Formula  Case  Functional  Remark  Result
NH2NH adsorbed on NH-precovered Mo(321) with 12.6 NH per nm²  1.11 nm² surface supercell  RPBE//rev-vdW-DF2  the same calculation in rev-vdW-DF2 missed its lab check on clean surfaces  formation energy referenced to gas-phase NH3 and H2 1.15 eV; change in adsorbate binding energy from the clean surface (positive = weakened, negative = strengthened) 0.61 eV
CH3CH2O on the Ru(0001) surface at a p-cymene precoverage of 0.6 molecules nm⁻²  1.59 nm² cell, cymene: p-cymene  r2SCAN+rVV10//rev-vdW-DF2  the same calculation in rev-vdW-DF2 missed its lab check on clean surfaces  formation energy taking CH4(g), H2O(g) and H2(g) as reference states 0.82 eV
CH3C(O)CHC(CH2)O adsorbed on Si-terminated IrSi(011) (axes b < a < c) precovered with 2.5 OH per nm²  1.57 nm² surface supercell  rev-vdW-DF2  this method missed its lab check on clean surfaces  formation energy taking CH4(g), H2O(g) and H2(g) as reference states 3.54 eV; change in adsorbate binding energy from the clean surface (positive = weakened, negative = strengthened) 0.03 eV
CH2 adsorbed on Ru/Si-terminated CsCl-type RuSi(110) precovered with 8.2 CH3 per nm²  0.97 nm² cell  r2SCAN+rVV10//rev-vdW-DF2  the same calculation in rev-vdW-DF2 missed its lab check on clean surfaces; the surface itself rearranges  formation energy referenced to gas-phase CH4 and H2 1.47 eV; change in adsorbate binding energy from the clean surface (positive = weakened, negative = strengthened) 0.17 eV
CNH adsorbed on the Al/Cu-terminated (001) surface of η2-CuAl, indexed with b < c < a  -  rev-vdW-DF2  this method missed its lab check  formation energy taking CH4(g), NH3(g) and H2(g) as reference states 2.25 eV
oxygen interstitial close to the amorphous Al2O3/amorphous In3GaZn2O8 interface  7.3 Å into the amorphous In3GaZn2O8 from interface 2, bonded to 1 In + 1 O + 1 Zn at charge +2, bonded to 2 In + 2 Zn at charge -2, Fermi level at the VBM of amorphous In3GaZn2O8, against O2 molecules  DFT-r2SCAN  one site in one model; not converged with the cell's size; not checked against measurements  formation energy for a defect charge of +2 0.21 eV
interstitial O atom near the interface of Al2O3 with Al0.25Ga0.75N(0001)  3.8 Å into the amorphous Al2O3 from interface 1, the Ga face, (0001), of Al0.25Ga0.75N against Al2O3, bonded to 2 Al + 1 O at charge 0, bonded to 3 Al at charge -2, Fermi level at the VBM of Al0.25Ga0.75N, against O2 molecules  DFT-r2SCAN  one site in one model; not checked against measurements  formation energy for a defect charge of 0 0.41 eV; formation energy for a defect charge of -1 1.32 eV; formation energy for a defect charge of -2 2.23 eV
SiH2N(CH3)2 adsorbed on tetragonal MoSi2(110) with mixed Mo/Si termination  -  r2SCAN+rVV10//rev-vdW-DF2  the same calculation in rev-vdW-DF2 missed its lab check  formation energy with CH4(g), NH3(g), SiH4(g) and H2(g) as reference species 0.22 eV
CHCCHCHCC adsorbed on the Rh(100) surface  -  optB88-vdW//rev-vdW-DF2  the same calculation in rev-vdW-DF2 missed its lab check  formation energy referenced to gas-phase CH4 and H2 5.55 eV
O vacancy in the vicinity of the a-SiO2/a-La2O3 interface  3.1 Å into the amorphous La2O3 from interface 1, site bonded to 4 La, E_F at the VBM of amorphous La2O3, vs. O2 molecules  DFT-r2SCAN  one site in one model; a lower structure may be missing; not checked against measurements  formation energy for a defect charge of +2 -0.46 eV
SiCl2CH3 adsorbed on Co/Si-terminated CoSi2(110)  -  rev-vdW-DF2  this method missed its lab check  formation energy with CH4(g), SiH4(g), HCl(g) and H2(g) as reference species -2.53 eV
interstitial H near the interface of orthorhombic HfO2(100) on amorphous Al2O3  1.5 Å into the orthorhombic HfO2 from interface 1, bonded to 1 Hf + 1 O at charge +1, bonded to 2 Hf at charge -1, Fermi level at the VBM of orthorhombic HfO2, against H2 molecules  DFT-r2SCAN  one site in one model; not checked against measurements  formation energy for a defect charge of +1 -2.10 eV; formation energy for a defect charge of -1 4.26 eV
O vacancy near the amorphous SiO2/β-Ga2O3(-201) interface  3.8 Å into the β-Ga2O3 from interface 2, at a site bonded to 3 Ga, Fermi level at the VBM of β-Ga2O3, against O2 molecules  DFT-HSE06  one site in one model; not checked against measurements  formation energy for a defect charge of +2 -1.37 eV; formation energy for a defect charge of +1 1.69 eV; formation energy for a defect charge of 0 4.01 eV
Al on Ga's site near the interface of amorphous Al2O3 on amorphous InGaZnO4  0.3 Å into the amorphous InGaZnO4 from interface 2, at a site bonded to 5 O, Fermi level at the VBM of amorphous InGaZnO4, against fcc Al and α-Ga  DFT-HSE06  one site in one model; a hybrid's energy for a metal is a doubtful reference; not checked against measurements  formation energy for a defect charge of +1 -4.06 eV; formation energy for a defect charge of 0 -2.71 eV
Hf(CH3NCH2)(N(CH3)2)2Cp adsorbed on Hf/N-terminated HfN(100)  -  RPBE//rev-vdW-DF2  the same calculation in rev-vdW-DF2 missed its lab check; some starts fell apart, so it may be short-lived  formation energy (reference phases: Hf(s), CH4(g), NH3(g), H2(g)) 11.48 eV
V_Ga near the interface of pseudomorphic Al0.25Ga0.75N on GaN(0001)  4.2 Å into the Al0.25Ga0.75N from interface 1, the Ga face, (0001), of GaN against Al0.25Ga0.75N, at a site bonded to 4 N, Fermi level at the VBM of GaN, against α-Ga  HISS  one site in one model; the defect moves or rebonds away from this site; a hybrid's energy for a metal is a doubtful reference; not checked against measurements  formation energy for a defect charge of +2 6.29 eV
NH2NH adsorbed on Ir(211) precovered with 1.6 (Cp) per nm²  1.82 nm² cell  optB88-vdW//rev-vdW-DF2  the same calculation in rev-vdW-DF2 missed its lab check on clean surfaces  formation energy referenced to gas-phase NH3 and H2 0.33 eV
F interstitial in 4:1:1 (In:Ga:Zn) amorphous In-Ga-Zn oxide  site where it relaxes to a fluoride ion in the -1 charge state, F coordinated to two Zn (2.02, 2.14 Å) and one In (2.26 Å), Fermi level at the CBM, referenced to ½F2  HSE06 (relaxed in HSE06)  a learned potential made the glass; not checked against measurements; one site in one model; includes a lasting rearrangement of the glass  energy of formation for charge state -1 -3.21 eV
hydrogen interstitial near the interface between orthorhombic HfO2(100) and amorphous SiO2  4.0 Å into the orthorhombic HfO2 from interface 2, bonded to 1 O at charge +1, bonded to 3 Hf at charge -2, Fermi level at the VBM of orthorhombic HfO2, against H2 molecules  DFT-HSE06  one site in one model; not checked against measurements  formation energy for a defect charge of +1 -2.72 eV; formation energy for a defect charge of -1 4.85 eV
single O vacancy near where Al2O3 meets the In-terminated (001) face of InP  0.1 Å into the amorphous Al2O3 from interface 1, the upper cation-terminated (001) face of InP against Al2O3, at a site bonded to 1 Al + 2 In, Fermi level at the VBM of InP, against O2 molecules  DFT-HSE06  one site in one model; includes a wider rearrangement of the stack; not converged with the cell's size; not checked against measurements  formation energy for a defect charge of +1 4.09 eV
SiHCl2 adsorbate on a C54-type TiSi2(111) slab with Si termination and 10.3 preadsorbed CH3 per nm²  1.36 nm² surface supercell  rev-vdW-DF2  this method missed its lab check on clean surfaces; the surface itself rearranges; includes a transfer of charge that depends on the cell, and is probably overstated; the layer has a lower arrangement that the search missed; may include a further rebuilding of the surface  formation energy taking HCl(g), SiH4(g) and H2(g) as reference states -0.70 eV
an O vacancy near the interface of amorphous Al2O3 on SnO(001)  6.1 Å into the amorphous Al2O3 from interface 2, at a site bonded to 3 Al, Fermi level at the VBM of SnO, against O2 molecules  HISS  one site in one model; a lower structure may be missing; not checked against measurements  formation energy for a defect charge of +2 4.66 eV
interstitial H atom near the interface of HfO2 with GaN(0001)  2.4 Å into the GaN from interface 2, the N face, (000-1), of GaN against HfO2, bonded to 1 N at charge +1, bonded to 3 Ga at charge -1, Fermi level at the VBM of GaN, against H2 molecules  DFT-HSE06  one site in one model; its depth differs with its charge; not checked against measurements  formation energy for a defect charge of +1 -2.67 eV
O vacancy near the interface of Hf0.5Zr0.5O2/SiO2 on Si(001)  2.1 Å into the amorphous SiO2 from interface 2, the first interface of SiO2 with Hf0.5Zr0.5O2, at a site bonded to 2 Si, Fermi level at the VBM of Si, against O2 molecules  DFT-r2SCAN  one site in one model; includes a wider rearrangement of the stack; not checked against measurements  formation energy for a defect charge of +2 6.25 eV